DFT results

Compound, Case, Method, Remark, "H passivation (binding) energy vs. interstitial H at 8.6 Å depth in Si0.5Ge0.5, EF − E_VBM = 0 in Si0.5Ge0.5, positive if bound [eV]", "Energy gained by moving H from an interstitial site 8.6 Å into Si0.5Ge0.5 to the bound site, EF at the gap centre of Si0.5Ge0.5 [eV]", "Hydrogen binding energy (> 0 if bound) relative to the interstitial 8.6 Å within Si0.5Ge0.5, EF at the CBM of Si0.5Ge0.5 [eV]"
H-decorated V_O near the interface of SiO2 on relaxed (unstrained) Si0.5Ge0.5(001), 0.0 angstroms inside the SiO2 (amorphous) from interface 1, hybrid DFT (HSE06), one site in one model; not checked against measurements, 0.45, 0.43, 0.43